{"formula": "La2Rh4ZnGe3", "sg": "P-4m2, No. 115", "case": "neutral vacant lanthanum site, 30-atom supercell, referenced to the pure elements", "xc": "DFT-HSE06", "remark": "doubtful: it includes the strain energy of another functional's geometry", "formation energy [eV]": 4.4}
{"formula": "Sr2MgIr4Ge3", "sg": "P-4m2, No. 115", "case": "neutral vacant germanium site (5-fold site), 30-atom supercell, referenced to the pure elements", "xc": "DFT-r2SCAN", "formation energy [eV]": 3.7}
{"formula": "CuB2C8N8 (copper(II) tetracyanidoborate)", "case": "neutral vacant carbon site (site 1 of 3) in a sheet, 19-atom supercell, referenced to the pure elements", "xc": "DFT-r2SCAN", "formation energy [eV]": 2.2}
{"formula": "cubic cesium cadmium trichloride", "case": "neutral cesium self-interstitial, 40-atom supercell, referenced to the pure elements", "xc": "DFT-HSE06", "remark": "doubtful: it includes the strain energy of another functional's geometry", "formation energy [eV]": 0.8}
{"formula": "BaHSI", "sg": "P63mc", "case": "neutral S vacancy, 32-atom cell, from the pure elements", "xc": "DFT-HSE06", "formation energy [eV]": 2.3}
{"formula": "WMo3", "sg": "P4/mmm", "case": "neutral W-on-Mo antisite (next to 4 Mo and 4 W), 32-atom cell, Mo-rich", "xc": "DFT-r2SCAN", "formation energy [eV]": 0.0}
{"formula": "Cs3AuO (caesium auride oxide)", "sg": "P63/mmc, No. 194", "case": "neutral oxygen self-interstitial, 30-atom supercell, referenced to the pure elements", "xc": "DFT-r2SCAN", "formation energy [eV]": -0.8}
{"formula": "willemite-type zinc orthogermanate", "case": "neutral vacant oxygen site (site 2 of 4), 42-atom supercell, referenced to the pure elements", "xc": "DFT-HSE06", "formation energy [eV]": 4.0}